{"compound": "Ru", "space_group": "P63/mmc, No. 194", "system": "F(off-centre, vacant Ru site)–S(Ru site) pair, 96-site cell, d_pair = 2.59 Å, site-to-site distance 2.71 Å, no host neighbors in common, CN(F–Ru) = 3", "method": "r²SCAN", "shortest S-Ru interatomic distance [Å]": 2.26, "distance of the sulfur atom from its nominal lattice position [Å]": 0.52}